{"compound": "an O vacancy with added NH near the interface of orthorhombic HfO2(100) on amorphous SiO2", "system": "0.7 Å into the orthorhombic HfO2 from interface 1", "method": "TASK", "remark": "one site in one model; shallow levels aren't counted; the passivant doesn't stay bonded at the defect; includes a wider rearrangement of the stack; a more oxidized form may be more stable; its depth differs with its charge", "stable charge state (EF at VBM of orthorhombic HfO₂) [e]": 6, "lowest-energy charge state with the Fermi level at the conduction-band minimum of orthorhombic HfO₂ [e]": 0.00}
{"compound": "a-InZnO (In:Zn = 2:1)", "system": "O atom (neighbours In at 2.11 Å (which has 6 O), In at 2.11 Å (4 O), In at 2.12 Å (5 O), In at 2.44 Å (6 O); 2.63 Å from the defect) at interstitial H (charge -1; as H on metal; nearest metals In at 1.8 Å, In at 1.9 Å, In at 3.0 Å, In at 3.4 Å and Zn at 3.7 Å)", "method": "r2SCAN", "remark": "not checked against measurements; a learned potential made the glass; usually not the lowest form at this charge; includes a lasting rearrangement of the glass; without the cell's charged background, about 0.2 eV higher per unit of positive charge; with the core hole its sign may differ", "initial-state O 1s binding energy relative to the average for oxygen in the defect-free film [eV]": 0.11, "initial-state chemical shift of the O 1s XPS binding energy from the same atom's defect-free value [eV]": 0.50}